crystal, symmetry, case, method, density of states within about 0.4 eV of the Fermi level [states/eV per atom]
TaNbN, P31m, "neutral Ta vacancy, 27-atom cell", DFT (PBEsol), 0.390